Computed values

formula & space group & system & method & result & experiment \\
\hline
Li4InO2 & P3m1, #156 & - & r²SCAN & density 3.74 g/cm³; energy above competing phases 153 meV/atom; cohesive energy 3.60 eV/atom; states at Fermi level 0.09 per eV per atom & - \\
Be4SnS4 & Pm, #6 & spin polarization neglected & r2SCAN+rVV10 & density 3.23 g/cm³; cohesive energy 4.43 eV/atom; states at Fermi level 0.119 per eV per atom & - \\
BaInBi & P3m1, #156 & - & r2SCAN+rVV10 & density 6.87 g/cm³; energy above competing phases 48 meV/atom; cohesive energy 3.24 eV/atom & - \\
Ni11IrTa6Te12 & Cm, #8 & - & r2SCAN+rVV10 & density 9.56 g/cm³; energy above competing phases 23 meV/atom; cohesive energy 5.11 eV/atom; states at Fermi level 0.49 per eV per atom & - \\
LaBiSnS5 & Pmc21 & - & r2SCAN+rVV10 & density 5.78 g/cm³; energy above competing phases 32 meV/atom; cohesive energy 4.32 eV/atom & - \\
TaO2 & P2_1/c, #14 & - & r2SCAN+rVV10 & density 10.18 g/cm³; energy above competing phases 39 meV/atom; cohesive energy 7.58 eV/atom & TaO2 (phase not stated): density 10 g/cm³ (tetragonal) \\
La2BeAlGeSi & P63mc & - & r²SCAN & density 5.16 g/cm³; energy above competing phases 7 meV/atom; cohesive energy 4.68 eV/atom; states at Fermi level 0.37 per eV per atom & - \\
Tm2GeTe4 & Fd-3m, #227 & - & r2SCAN+rVV10 & density 6.36 g/cm³; energy above competing phases 101 meV/atom & - \\
BaCa2O3 & Pmma & - & r²SCAN & density 4.47 g/cm³; cohesive energy 5.43 eV/atom & - \\
Ga2GeO5 & Pnnm, #58 & - & r²SCAN & density 4.93 g/cm³; energy above competing phases 14 meV/atom; cohesive energy 4.94 eV/atom & density 4.98 g/cm³ \\
GeIr2O7 & C222_1, #20 & - & r2SCAN+rVV10 & density 8.97 g/cm³; energy above competing phases 48 meV/atom; cohesive energy 5.04 eV/atom; states at Fermi level 0.35 per eV per atom & - \\
GaSnSbSe5 & Pnma, #62 & - & r2SCAN+rVV10 & density 5.24 g/cm³; energy above competing phases 89 meV/atom; cohesive energy 3.23 eV/atom & - \\
sodalite-type AlPO4 & P-43n, #218 & - & r2SCAN+rVV10 & density 1.78 g/cm³; energy above competing phases 42 meV/atom; cohesive energy 5.96 eV/atom & AlPO4 (phase not stated): density 2566 kg/m³ (298 K) \\
ZrFe5Ge & P4/nmm, #129 & - & r²SCAN & density 7.56 g/cm³; energy above competing phases 37 meV/atom; cohesive energy 4.93 eV/atom; states at Fermi level 0.61 per eV per atom & - \\
SrInSbO5 & P2_12_12_1, #19 & spin polarization neglected & r²SCAN & density 6.39 g/cm³; cohesive energy 4.76 eV/atom & - \\
Ta3Au2Se & P4/nmm & - & r2SCAN+rVV10 & density 15.49 g/cm³; cohesive energy 6.21 eV/atom; states at Fermi level 0.498 per eV per atom & - \\
hcp Au & P63/mmc & no spin & r2SCAN+rVV10 & density 18.96 g/cm³; cohesive energy 3.81 eV/atom; states at Fermi level 0.279 per eV per atom & Au (Fm-3m): cohesive energy 368 kJ/mol (heat of sublimation); Au (native gold, Fm-3m): density 19.3 g/cm³ \\
MoSe & C2/m, #12 & - & r2SCAN+rVV10 & density 7.27 g/cm³; energy above competing phases 58 meV/atom; cohesive energy 4.86 eV/atom; states at Fermi level 0.07 per eV per atom & - \\
BiMnSiO5 & C2/c, #15 & - & r²SCAN & density 6.47 g/cm³; energy above competing phases 28 meV/atom; cohesive energy 5.25 eV/atom & - \\
BaSrIn2Se5 & Cmc2_1, #36 & - & r²SCAN & density 5.01 g/cm³; energy above competing phases 88 meV/atom; cohesive energy 3.79 eV/atom & - \\
MoNi2Cu & Pmmn, #59 & - & r²SCAN & density 9.69 g/cm³; energy above competing phases 111 meV/atom; cohesive energy 4.63 eV/atom; states at Fermi level 0.68 per eV per atom & - \\
YNi2Au3 & C222_1, #20 & - & r²SCAN & density 13.35 g/cm³; cohesive energy 4.43 eV/atom; states at Fermi level 0.289 per eV per atom & - \\
Zr2VSi & P4/nmm, #129 & - & r²SCAN & density 6.04 g/cm³; energy above competing phases 46 meV/atom; cohesive energy 5.75 eV/atom; states at Fermi level 0.76 per eV per atom & - \\
Sc2SnO5 & Pbcn, #60 & spin polarization neglected & r²SCAN & density 4.50 g/cm³; cohesive energy 6.26 eV/atom & - \\
Ca3Ga3As4 & P2_1/m, #11 & - & r²SCAN & density 4.39 g/cm³; energy above competing phases 18 meV/atom; cohesive energy 3.56 eV/atom & - \\
Sb4Te2S & R-3m & - & r2SCAN+rVV10 & density 6.04 g/cm³; energy above competing phases 15 meV/atom; cohesive energy 2.88 eV/atom; states at Fermi level 0.01 per eV per atom & - \\
ZnGa2TiO6 & P2_1/c, #14 & - & r²SCAN & density 5.36 g/cm³; energy above competing phases 64 meV/atom; cohesive energy 5.23 eV/atom & - \\
KMn2Zn2P3 & R-3m & - & r²SCAN & density 3.85 g/cm³; cohesive energy 3.00 eV/atom & - \\
TaAs & I4_1md, #109 & - & r²SCAN & density 12.25 g/cm³; energy above competing phases -54 meV/atom; cohesive energy 6.05 eV/atom; states at Fermi level 0.05 per eV per atom & - \\
FeTa3N6 & P1, #1 & - & r²SCAN & density 9.16 g/cm³; energy above competing phases 75 meV/atom; cohesive energy 6.70 eV/atom; states at Fermi level 0.08 per eV per atom & - \\
GeTe & R-3m, #166 & - & r2SCAN+rVV10 & density 5.84 g/cm³; energy above competing phases -36 meV/atom; cohesive energy 3.35 eV/atom; states at Fermi level 0.03 per eV per atom & GeTe (R3m): cohesive energy 589 kJ/mol, or 3.05 eV per atom (heats of formation); GeTe (rhombohedral, low-temperature, R3m): density 6.2 g/cm³ (experimental density) \\
NaRuO(PO4) & C2/c & - & r²SCAN & density 4.36 g/cm³; cohesive energy 5.07 eV/atom & - \\